TlH4Cl [C2/m] / r2SCAN+rVV10 / hole density of states mass 2.3 m_e / effective density of valence states at 300 K 8.9e+19 per cm³ / distance to the next valence band 1.35 eV
monoclinic KNaYF5 [C2/c, monoclinic] / HSE / theoretical band gap 8.45 eV
tetragonal Nb2ZnIn [P4/mmm, tetragonal] / r²SCAN / absorption of a small sphere in water (400 to 700 nm) 12 μm²/μm³ / absorption of a small sphere in water (700 to 1350 nm) 6.0 μm²/μm³
rhombohedral Mn2O3 [R-3, rhombohedral] / r2SCAN+U / magnetisation 1.72 T
triclinic CsLiCuBr4 [P-1, triclinic] / r2SCAN+rVV10 / electron effective mass 8.30 electron masses
trigonal Tl3Mg2MnCl9 [P-3m1, trigonal] / r2SCAN+U+rVV10 / field gradient Vzz (Mg) 0.007 ×10²¹ V/m² / field gradient's asymmetry (Mg) 0.27 / quadrupole coupling size (Mg) 0.032 MHz / highest NQR line (Mg) 0.009 MHz / field gradient Vzz (Mn) -0.052 ×10²¹ V/m² / field gradient's asymmetry (Mn) 0.02
β-BiTaO4 / r²SCAN / bulk modulus 102 GPa
monoclinic Ta6NbRu3 [P21/m, monoclinic] / r²SCAN / volume 16.5 Å³ per atom
C6H4Br2O2S [Cc] / r2SCAN+SOC / valence spin splitting 1 meV / conduction spin splitting 0.00 meV
YbGaAl [P63/mmc] / r²SCAN / field gradient Vzz (Ga) 5.39 ×10²¹ V/m² / field gradient's asymmetry (Ga) 0.00 / quadrupole coupling size (Ga) 22.3 MHz / highest NQR line (Ga) 11.2 MHz / field gradient Vzz (Al) 2.46 ×10²¹ V/m² / field gradient's asymmetry (Al) 0.00
orthorhombic Fe2Ir [Cmcm, orthorhombic] / r²SCAN / magnetic moment 2.34 μB per atom
triclinic C14H15ClN4O [P-1, triclinic] / HSE / theoretical least direct gap 4.07 eV / theoretical band gap with spin-orbit coupling 4.05 eV
tetragonal La2MgIr3Si4 [P-4m2, tetragonal] / r²SCAN / width of hyperbolic range 0.00 eV / mean interband ε2 from 800 to 2500 nm 38
monoclinic RbSrCdCl5 [C2/c, monoclinic] / r2SCAN+rVV10 shifted to the HSE06 gap / onset of direct absorption at 1 per μm 5.58 eV / theoretical onset above band gap 0.06 eV / onset of direct absorption at 10 per μm 6.16 eV / direct absorption at 589 nm 0.00 per μm / efficiency of an ideal solar cell 0.5 μm thick by direct absorption 0.0 %
trigonal ordered Ta1.5Nb0.5CAs [P3m1, trigonal] / r²SCAN / states at the Fermi level 0.30 per eV per atom
CaYZn3 [Cmcm] / r²SCAN / absorption of a small sphere in water (400 to 700 nm) 40 μm²/μm³ / absorption of a small sphere in water (700 to 1350 nm) 5.2 μm²/μm³
monoclinic Ti5TaNb2 [Cm, monoclinic] / r²SCAN / mean Bader charge (Ti) 0.68 e / mean Bader charge (Ta) -1.49 e / mean Bader charge (Nb) -0.96 e
triclinic Tl4Sn5S12 [P-1, triclinic] / r2SCAN+rVV10 / electrons per atom (filled shells, Tl 6s) 1.9 / band centre from the valence band top (filled shells, Tl 6s) -3.96 eV / electrons per atom (filled shells, Tl 6p) 0.9 / electrons per atom (filled shells, Sn 5s) 1.2 / band centre from the valence band top (filled shells, Sn 5s) -8.03 eV / electrons per atom (filled shells, Sn 5p) 2.0
Er6Ni2Sn [Immm] / r²SCAN / unscreened plasma energy of free electrons 1.63 eV / least unscreened plasma energy over polarisations 1.53 eV / lowest plasmon 13.52 eV / plasmonic quality −ε1/ε2 at 633 nm 0.12 / sunlight absorbed by an opaque piece 44 % / daylight through a 10 nm film 28 %
tetragonal ordered Mg0.5Zn0.5In [P4/mmm, tetragonal] / r²SCAN / resistivity times mean free path along worst axis 8.52 ×10⁻¹⁶ Ω m²
monoclinic Hf4GeSe5 [C2/m, monoclinic] / r²SCAN / interband ε2 (3 eV) 8.9 / interband ε2 (5 eV) 7.5
tetragonal K3GeF7 [P4/mbm, tetragonal] / r²SCAN / electron effective mass 0.67 electron masses
RbKAgCl3 [P21/m] / r2SCAN+rVV10 / electron density of states mass 0.77 m_e / effective density of conduction states at 300 K 1.7e+19 per cm³ / distance to the next conduction band 1.94 eV / hole mass 3.8 m_e / hole density of states mass 7.3 m_e / effective density of valence states at 300 K 5e+20 per cm³
orthorhombic Y6Ru5Au [Immm, orthorhombic] / r²SCAN / wavelength (dip in reflectance) 410 nm / reflectance (dip in reflectance) 38 %